{"compound": "Bi2 O7 Si2", "space_group": "#14", "method": "DD-r2SCANH with spin-orbit coupling", "energy by which the lowest direct gap exceeds the band gap with the DD-r2SCANH functional [eV]": 0.03}
{"compound": "Mn1 N1 Zr3", "space_group": "#63", "method": "r2SCAN+rVV10", "atomic volume [Å^3/atom]": 17.1}
{"compound": "Cs2Zn3N2S", "space_group": "P-1", "method": "DFT (r2SCAN)", "atomic volume [Å^3/atom]": 25.4}
{"compound": "Br2 Cl3 Ta1", "space_group": "#59", "method": "rev-vdW-DF2", "atomic volume [Å^3/atom]": 33.2}
{"compound": "O6 Sb1 Sr1 Ta1", "space_group": "#188", "method": "DFT (r2SCAN)", "ΔH_f [eV per atom]": -2.63}
{"compound": "Be2 O4 Si1", "space_group": "#82", "method": "DFT (r2SCAN)", "ΔH_f [eV per atom]": -2.90, "lab value": "Be2 O4 Si1 (R-3): formation enthalpy -2159 kJ/mol, or -3.1963 eV/atom (298 K)"}
{"compound": "orthorhombic GdNiO3", "method": "DFT-PBE", "atomic volume [Å^3/atom]": 11.0}
{"compound": "Te", "space_group": "P-3m1", "method": "r2SCAN+rVV10", "calculated density [g cm⁻³]": 6.32, "cohesive energy [eV per atom]": 2.42, "lab value": "Te (P3121): cohesive energy 2.06 eV per atom; Te (hexagonal (trigonal symmetry), P3121): density 6.24 g/cm³ (298 K)"}
{"compound": "As1 Fe1 Ni1 O5", "space_group": "#91", "method": "r2SCAN+U", "energy above the convex hull of competing phases [meV atom⁻¹]": 32}
{"compound": "TlFeCrF6", "space_group": "P42/mmc", "method": "r2SCAN+U", "max. atomic moment [Bohr magnetons]": 3.51, "saturation magnetisation μ_0M_s [T]": 0.62, "FM stabilisation energy against the most favourable competing order [meV per magnetic atom]": 4.7}
{"compound": "Nb3 Ti1", "space_group": "#225", "method": "DFT (r2SCAN)", "magnetic moment per atom [μ_B/atom]": 0.33}
{"compound": "Li14 O13 Si3", "space_group": "#5", "method": "DFT (r2SCAN)", "calculated density [g cm⁻³]": 2.35, "energy above the convex hull of competing phases [meV atom⁻¹]": 46, "cohesive energy [eV per atom]": 4.88}
{"compound": "Br2 Cu3 O4 Ra2", "space_group": "#139", "method": "rev-vdW-DF2", "remark": "the magnetic order is undecided", "max. atomic moment [Bohr magnetons]": 0.33, "saturation magnetisation μ_0M_s [T]": 0.03, "abs(P(E_F)) [%]": 52, "FM stabilisation energy against the most favourable competing order [meV per magnetic atom]": 0.0}
{"compound": "Ti1 W1", "space_group": "#227", "method": "DFT (r2SCAN)", "N(E_F) divided by the mean N(E) on the fuller side": 1.19, "mean DOS on the fuller side of the Fermi level [per eV per atom]": 1.16}
{"compound": "Ni1 P1 Sr1", "space_group": "#194", "system": "non-spin-polarized", "method": "DFT (r2SCAN)", "shear modulus G [GPa]": 45, "Young's modulus [GPa]": 116}
{"compound": "F5 Mn2", "space_group": "#12", "method": "PBE+U", "max. atomic moment [Bohr magnetons]": 4.15, "saturation magnetisation μ_0M_s [T]": 0.00, "FM stabilisation energy against the most favourable competing order [meV per magnetic atom]": -7}